HSE06 run on As dangling bond (backed by two Ga and one In) with O in place of the As near the interface of Al2O3 on In0.5Ga0.5As(110), 0.6 Å into the In0.5Ga0.5As from interface 1, the upper (110) face of In0.5Ga0.5As against Al2O3 (remark: one site in one model; this method missed its lab check) finished: isotropic part of the 75As hyperfine tensor at the atom with the largest spin, charge state +1 = 13.6 MHz